We ran HSE06 on the lanthanum-niobium pair (LaZr–NbZr) in monoclinic ZrO2 (charge -1, spin 1/2, about C1 symmetry, nucleus: Zr with 7 O at 2.06 to 2.27 Å, 3.4 Å from the atom with the most spin) (remark: hardly checked against measurements for such a metal; the isotropic part lacks core polarization) and found that its anisotropic component (A∥ − A_iso)/2 of the ⁹¹Zr hyperfine tensor is -0.51 MHz.